rev-vdW-DF2 predicts that cyclo[CH(SiI2)CHCHCHCH]* dissociating to (Cp)* + SiI2* on the silicon/titanium-terminated C54-TiSi2(131) surface (axes a < b < c) (remark: not checked against measurements) has a reaction energy (each species adsorbed separately) of -0.70 eV.

r2SCAN+rVV10 predicts that the reaction La-O + H2 → La-H + H-O of one molecule with one La-O bond in non-crystalline LaAlO3 (one typical reaction site, bond length 2.64 Å, first shell of the attacked La: 7 O, of the leaving O: 2 Al and 1 La at 92° and 113° to the bond) (remark: this method missed its lab check on reaction energies; a learned potential made the glass; other bonds change too; the search is unsure in glasses with a metal; the attacked bond doesn't fully break) has a reaction energy (from the free gas and the empty glass, negative if favourable) of 1.42 eV.

RPBE//rev-vdW-DF2 predicts that the CH3CCHCCH2* fragmentation step giving CH2CCHC* + CH3* on a CoSi2(110) slab with an Co/Si mixed termination (remark: not checked against measurements) has a reaction energy (each species adsorbed separately) of 0.89 eV.

rev-vdW-DF2 predicts that adsorbed Ni(CH3)Cl + adsorbed H → adsorbed NiCl + adsorbed CH4 on Al-terminated Ni2Al3(10-11) (remark: this method puts whole depositions too far uphill) has a reaction energy (each species adsorbed separately) of 0.11 eV.

rev-vdW-DF2 predicts that the reaction Mo(C6H6)2* → Mo(cyclo[CCHCHCHCHCH])(C6H6)* + H* on Si-terminated Mo5Si3(110) (remark: this method puts whole depositions too far uphill) has a reaction energy (each species adsorbed separately) of -1.98 eV.

r2SCAN+rVV10 predicts that the reaction Na-O + NH3 → Na-NH2 + H-O of one molecule with one Na-O bond in amorphous Na2Si2O5 (mean over 3 typical bonds) (remark: this method missed its lab check on reaction energies; a learned potential made the glass; the search is unsure in glasses with a metal; many such bonds gave no path; at some sites the attacked bond doesn't fully break; at some sites it includes a lasting rearrangement of the glass) has a reaction energy (from the free gas and the empty glass, negative if favourable) of 1.46 eV.

optB88-vdW//rev-vdW-DF2 predicts that CH3Cl(a) → CH3(a) + Cl(a) on RuAl(110)-Al/Ru (remark: not checked against measurements) has a reaction energy (each species adsorbed separately) of -1.23 eV.

rev-vdW-DF2//r2SCAN+rVV10 gives the ligand transfer F* + HI → I* + HF, which hands I to a top Li atom (originally bonded to 5 F) on LiF(100) (A = 1.18 nm² per surface cell) (remark: not checked against measurements; the ligand ends on another atom) a reaction energy (from the separated reactants to the separated products) of 0.57 eV.